First-principles data

At the r2SCAN level, lead replacing indium (Pb<sub>In</sub>) in InAlSb<sub>2</sub> (Cm, no. 8) (substitution level 1/9) shows a density of states within about 0.4 eV of the Fermi level of 0.378 states/eV per atom.
According to MS0, HfTa<sub>5</sub>N<sub>6</sub> (P-3m1, no. 164) has a density of states within about 0.4 eV of the Fermi level of 0.295 states/eV per atom.
According to r2SCAN+SOC, Au substituting for Pt in TiCoPtCu (Pmmm) (1 in 8) has a density of states within about 0.4 eV of the Fermi level of 0.535 states/eV per atom.
At the HSE06 level, Ti2NbSn (Fm-3m) shows a density of states within about 0.4 eV of the Fermi level of 0.594 states/eV per atom.
At the HSE06 level, a neutral tellurium antisite on the scandium site (Te<sub>Sc</sub>) (site 1 of 2) in Sc<sub>4</sub>C<sub>2</sub>SbTe (P-6m2, no. 187) (32-site supercell) shows a density of states within about 0.4 eV of the Fermi level of 0.287 states/eV per atom.
According to PBEsol, Ca<sub>3</sub>Pd<sub>9</sub>B<sub>2</sub>Ge (P-3, no. 147) has a density of states within about 0.4 eV of the Fermi level of 0.332 states/eV per atom.
At the PBEsol level, LaFeIn<sub>5</sub> (P4/mmm, no. 123) (remark: not the ground state) shows a density of states within about 0.4 eV of the Fermi level of 0.701 states/eV per atom, a spin polarisation near the Fermi level of -39.76 % and a largest spin moment on one atom of 1.447 μB.
At the PBEsol level, a neutral Pd vacancy in IrPdCuGa (F-43m) (32-atom cell) shows a density of states within about 0.4 eV of the Fermi level of 0.468 states/eV per atom.
At the r2SCAN level, tungsten replacing antimony (W<sub>Sb</sub>) (site 2 of 2) in In<sub>4</sub>Sb<sub>3</sub>Se (I-42m, no. 121) (substitution level 1/12) shows a density of states within about 0.4 eV of the Fermi level of 0.282 states/eV per atom.
According to r2SCAN, a neutral vacant platinum site (Va<sub>Pt</sub>) in Pt<sub>2</sub>Au<sub>13</sub> (P-1, no. 2) (30-site supercell) has a density of states within about 0.4 eV of the Fermi level of 0.290 states/eV per atom.
At the SCAN+rVV10 level, FeCoSi (Pnma) shows a density of states within about 0.4 eV of the Fermi level of 0.679 states/eV per atom, a spin polarisation near the Fermi level of -47.55 % and a largest spin moment on one atom of 2.266 μB.
At the LDA level, Li2SiGe3As6 (P1) shows a density of states within about 0.4 eV of the Fermi level of 0.119 states/eV per atom.
At the PBEsol level, a neutral Sc vacancy in ScHfZr2 (P4/mmm) (32-atom cell) shows a density of states within about 0.4 eV of the Fermi level of 1.392 states/eV per atom.
At the HSE06 level, bismuth replacing tungsten (Bi<sub>W</sub>) (site 2 of 2) in NbW<sub>2</sub>SnS<sub>8</sub> (P3m1, no. 156) (substitution level 1/6) shows a density of states within about 0.4 eV of the Fermi level of 0.264 states/eV per atom.
According to optPBE-vdW, a neutral Al-on-Fe antisite (14-fold site) in Fe4CoAl (P4/mmm) (24-atom cell) has a density of states within about 0.4 eV of the Fermi level of 0.834 states/eV per atom, a spin polarisation near the Fermi level of -28.65 %, a net spin moment of the cell of 39.07 μB and a largest spin moment on one atom of 2.592 μB.
At the HSE06 level, a neutral vacant palladium site (Va<sub>Pd</sub>) (next to 4 Ga, 2 Mg and 6 Pd) in MgPd<sub>5</sub>Ga<sub>2</sub> (I4/mmm, no. 139) (32-site supercell) shows a density of states within about 0.4 eV of the Fermi level of 0.203 states/eV per atom.
According to TM, a neutral vacant gallium site (Va<sub>Ga</sub>) (next to 8 Ga, 2 Hf and 2 Zr) in HfZrGa<sub>6</sub> (P4/mmm, no. 123) (32-site supercell) has a density of states within about 0.4 eV of the Fermi level of 0.367 states/eV per atom.
At the r2SCAN level, strontium replacing calcium (Sr<sub>Ca</sub>) (9-fold site) in Ca<sub>5</sub>Cu<sub>2</sub>Cd (Fmmm, no. 69) (substitution level 1/20) shows a density of states within about 0.4 eV of the Fermi level of 0.660 states/eV per atom.
According to LDA, a neutral vacant nitrogen site (Va<sub>N</sub>) (next to 3 Sc and 3 Zr) in Sc<sub>3</sub>ZrSn<sub>2</sub>N<sub>2</sub> (P3m1, no. 156) (32-site supercell) has a density of states within about 0.4 eV of the Fermi level of 0.444 states/eV per atom.
According to vdW-DF, BaMgGa (P4/nmm, no. 129) has a density of states within about 0.4 eV of the Fermi level of 0.725 states/eV per atom.
At the BEEF-vdW level, LiPdH (P4/mmm, no. 123) shows a density of states within about 0.4 eV of the Fermi level of 0.144 states/eV per atom.
According to optB88-vdW, TaRuRhNi (Pmmm, no. 47) has a density of states within about 0.4 eV of the Fermi level of 0.840 states/eV per atom.
At the PBEsol level, Se substituting for Sb (site 1 of 3) in Al2AsSb (Cm) (1 in 8) shows a density of states within about 0.4 eV of the Fermi level of 0.299 states/eV per atom.
According to BEEF-vdW, W<sub>2</sub>Sn<sub>2</sub>TeS<sub>7</sub> (P1, no. 1) has a density of states within about 0.4 eV of the Fermi level of 0.380 states/eV per atom.
According to PBEsol, a neutral Te interstitial in Hf6NiTe2 (P31m) (27-atom cell) has a density of states within about 0.4 eV of the Fermi level of 0.730 states/eV per atom.
At the BEEF-vdW level, silver replacing palladium (Ag<sub>Pd</sub>) (next to 2 Ge and 9 Pd) in Pd<sub>5</sub>Ge (C2/m, no. 12) (substitution level 1/30) shows a density of states within about 0.4 eV of the Fermi level of 0.654 states/eV per atom.
According to r2SCAN, In substituting for Ga (2-fold site) in ScNiGa4 (P21/m) (1 in 16) has a density of states within about 0.4 eV of the Fermi level of 0.284 states/eV per atom.
According to LDA, Nb<sub>2</sub>IrPdSi<sub>2</sub> (Pmc2<sub>1</sub>, no. 26) has a density of states within about 0.4 eV of the Fermi level of 0.509 states/eV per atom.
According to HSE06, gallium replacing aluminum (Ga<sub>Al</sub>) (next to 6 Al, 4 Fe and 4 Ni) in Fe<sub>2</sub>NiAl<sub>3</sub> (P4/mmm, no. 123) (substitution level 1/12) has a density of states within about 0.4 eV of the Fermi level of 0.223 states/eV per atom, a spin polarisation near the Fermi level of -13.74 %, a net spin moment of the cell of 3.981 μB and a largest spin moment on one atom of 0.765 μB.
At the rMS-RPBEl level, Ru<sub>3</sub>Rh<sub>2</sub>Co<sub>7</sub> (P3m1, no. 156) shows a density of states within about 0.4 eV of the Fermi level of 1.006 states/eV per atom, a spin polarisation near the Fermi level of -16.59 % and a largest spin moment on one atom of 1.895 μB.
At the PBEsol level, Sn substituting for Al in HfRhAl (Pnma) (1 in 8) shows a density of states within about 0.4 eV of the Fermi level of 0.526 states/eV per atom.
According to r2SCAN, a neutral vacant palladium site (Va<sub>Pd</sub>) (13-fold site) in Ti<sub>4</sub>CrPd<sub>3</sub> (P4/mmm, no. 123) (32-site supercell) has a density of states within about 0.4 eV of the Fermi level of 1.082 states/eV per atom.